First-principles data

ordered Cs0.4Rb0.6Br (space group C2/m) | HSE | computed band gap 5.20 eV
Zn2Cs2Si8O19 (space group C2) | r²SCAN | distance to the next valence band 0.00 eV
TaBr4F6 (space group P21/c) | r2SCAN+rVV10 | other spins edge below the valence band top 0.01 eV | other spins edge above the conduction band bottom 2.04 eV
Nb4SnBa6O18 (space group R-3m) | r²SCAN | mean Bader charge (Ba) 1.61 e | mean Bader charge (Sn) 2.56 e | mean Bader charge (Nb) 2.79 e | mean Bader charge (O) -1.30 e